compound & space group & theory & maximum principal index of refraction at λ = 450 nm \\
\hline
trigonal PbBi$_2$MgTi$_2$O$_9$ & P3c1, #158 & r²SCAN with the gap of HSE06, with independent particles & 2.58 \\